Ru_Cu substitution at the CSL Σ5 (310)[001] symmetric tilt boundary in θ CuAl2, one solute per 0.91 nm² of boundary area by DFT-r2SCAN (remark: not checked against measurements) -> segregation energy from a substitutional site in bulk CuAl2 (negative if bound) (most stable site) -0.01 eV